Ni9Pt2Mn intermetallic (P4/mmm, no. 123) by r2SCAN meta-GGA (remark: doubtful: it includes the strain energy of another functional's geometry) => energy of formation -0.12 eV/atom
HfTa2NbN4 (hafnium tantalum niobium nitride) (P-6m2, no. 187), ordered P-6m2 structure with 20% unlike-atom pairs by DFT-LDA (remark: doubtful: it includes the strain energy of another functional's geometry) => energy of formation -1.67 eV/atom
B19′ NiTi by RPBE => energy of formation -0.38 eV/atom; vs experimental value: NiTi (phase not stated): formation enthalpy = -0.35135 eV/atom (298 K)
PtIn2 (Fm-3m) by r2SCAN meta-GGA => energy of formation -0.61 eV/atom
AgAu2Sn intermetallic (F-43m, no. 216) by revTPSS (remark: doubtful: it includes the strain energy of another functional's geometry) => energy of formation -0.07 eV/atom
YNi4B4 (yttrium nickel boride) (P42/nmc, no. 137) by DFT (PBE) => energy of formation -0.44 eV/atom
AuInSn2 intermetallic (P-3m1, no. 164) by r2SCAN+rVV10 (remark: doubtful: it includes the strain energy of another functional's geometry) => energy of formation -0.05 eV/atom
NbInS2 (niobium indium sulfide) (P-6m2, no. 187) by DFT (PBEsol) => energy of formation -0.98 eV/atom
Ca2In2O5 (C2/c) by SevenNet-l3i5 (machine-learned potential) => energy of formation -2.04 eV/atom
ordered Ge0.375Si0.625 (Amm2, no. 38) by DFT (PBE) (remark: doubtful: it includes the strain energy of another functional's geometry) => energy of formation 0.03 eV/atom
Ba4GaTaO8 (C2/m) by MACE-MPA-0 (machine-learned potential) => energy of formation -2.82 eV/atom
CsMnHfF7 (Cmcm) by PBE+U => energy of formation -3.65 eV/atom
OsFe3B4 (osmium iron boride) (Pm, no. 6) by r2SCAN meta-GGA (remark: doubtful: it includes the strain energy of another functional's geometry) => energy of formation -0.17 eV/atom
MgZn4CdS6 (magnesium zinc cadmium sulfide) (C2, no. 5) by MACE-MPA-0 (machine-learned potential) => energy of formation -0.88 eV/atom
ZrGeO4 (Cmmm, no. 65) by DFT (PBE) => energy of formation -2.44 eV/atom
ordered Sr0.5Ba0.5RuO3 (P4/mmm, no. 123) by MACE-MPA-0 (machine-learned potential) => energy of formation -1.88 eV/atom
corundum-type In2O3 (R-3c) by RPBE (remark: doubtful: it includes the strain energy of another functional's geometry) => energy of formation -1.36 eV/atom; vs experimental value: formation enthalpy = -1.9193 eV/atom (α, 298 K)
Ba2TiSnO6 (barium titanium tin oxide) (P4/mmm, no. 123) by r2SCAN+rVV10 (remark: doubtful: it includes the strain energy of another functional's geometry) => energy of formation -3.06 eV/atom
Ta2VMoP4 (tantalum vanadium molybdenum phosphide) (Pm, no. 6) by DFT (PBEsol) (remark: doubtful: it includes the strain energy of another functional's geometry) => energy of formation -0.82 eV/atom
Sr2ZrHfO6 (P4/mmm) by optB88-vdW (remark: doubtful: it includes the strain energy of another functional's geometry) => energy of formation -3.72 eV/atom
ZrTa intermetallic (Cmmm, no. 65) by PET-OMAD-S (machine-learned potential) => energy of formation 0.13 eV/atom
antiperovskite Ni3GaC by SevenNet-l3i5 (machine-learned potential) => energy of formation -0.11 eV/atom
W3TeO12 (Amm2, no. 38) by LAK (remark: doubtful: it includes the strain energy of another functional's geometry) => energy of formation -2.04 eV/atom
HfZrNb2N4 (Pmm2) by MACE-MPA-0 (machine-learned potential) => energy of formation -1.41 eV/atom
Cs5RbI6 (cesium rubidium iodide) (P-3m1, no. 164) by PBE+D3(BJ) => energy of formation -1.85 eV/atom
Ti2WGe6 (titanium tungsten germanide) (C222, no. 21) by r2SCAN+rVV10 (remark: doubtful: it includes the strain energy of another functional's geometry) => energy of formation -0.26 eV/atom
Hg3SSeTe (Imm2, no. 44) by r2SCAN meta-GGA => energy of formation -0.19 eV/atom
SnGeSiO6 (P2, no. 3) by DFT-LDA (remark: doubtful: it includes the strain energy of another functional's geometry) => energy of formation -2.12 eV/atom
HfTi4C2N3 (R3m, no. 160) by PET-OMat-S (machine-learned potential) => energy of formation -1.43 eV/atom
Ca3BaO (calcium barium oxide) (Pm-3m, no. 221) by SevenNet-0 (machine-learned potential) => energy of formation -0.94 eV/atom
Hf2SnO6 (hafnium tin oxide) (P-3m1, no. 164) by DFT (PBEsol) => energy of formation -2.83 eV/atom
YIn2BN4 (I4/mmm, no. 139) by DFT (PBE) (remark: doubtful: it includes the strain energy of another functional's geometry) => energy of formation 0.10 eV/atom